{"formula": "uncharged aqueous species [NbO(C₂H₄NO₂)(OH)₂(H₂O)]", "case": "distorted octahedral, singlet, ligand bound by 1 amine N and 1 carboxyl O; ligand, in any protonation state: glycinate", "xc": "B3LYP-D4/C-PCM with no outer waters", "max. harmonic vib. freq. [cm^-1]": 3834}
{"formula": "aqueous [LaF₂(H₂O)₆]⁺ ion", "case": "spin singlet, dodecahedral coordination", "xc": "B3LYP-D4/C-PCM with no outer waters", "max. harmonic vib. freq. [cm^-1]": 3845}
{"formula": "[Zn(C₂O₄)(OH)(H₂O)₂]⁻ anion in water", "case": "distorted trigonal bipyramidal, singlet, ligand bound by 2 carboxyl O; ligand, in any protonation state: oxalate", "xc": "B3LYP-D4/C-PCM with no outer waters", "max. harmonic vib. freq. [cm^-1]": 3832}
{"formula": "uncharged aqueous species [ReO₃(HO₂)(H₂O₂)(H₂O)]", "case": "distorted octahedral, singlet, ligand bound by 1 O and 1 OH, protonated at O ×2 and coordinated O; ligand, in any protonation state: peroxide", "xc": "B3LYP-D4/C-PCM with no outer waters", "max. harmonic vib. freq. [cm^-1]": 3801}
{"formula": "aqueous [Cu(C₂H₃N)(H₂O)₃]⁺ ion", "case": "distorted tetrahedral, singlet, ligand bound by 1 N; ligand, in any protonation state: acetonitrile", "xc": "B3LYP-D4/C-PCM with no outer waters", "max. harmonic vib. freq. [cm^-1]": 3837}
{"formula": "[Cr(NH₃)₄(H₂O)₂]3+ (solvent: water)", "case": "quartet state, octahedral geometry", "xc": "B3LYP-D4/C-PCM with no outer waters", "max. harmonic vib. freq. [cm^-1]": 3794}
{"formula": "uncharged aqueous species [Ni(C₄H₅NO₄)(H₂O)₃]", "case": "octahedral, triplet, ligand bound by 1 amine N and 2 carboxyl O; ligand, in any protonation state: iminodiacetate", "xc": "B3LYP-D4/C-PCM with no outer waters", "max. harmonic vib. freq. [cm^-1]": 3826}
{"formula": "[Zr(C₆H₆O₇)(H₂O)₅]²⁺ in aqueous solution", "case": "square antiprismatic, singlet, ligand bound by 1 alcohol O and 2 carboxyl O, protonated at carboxyl O ×2; ligand, in any protonation state: citrate", "xc": "B3LYP-D4/C-PCM with no outer waters", "max. harmonic vib. freq. [cm^-1]": 3827}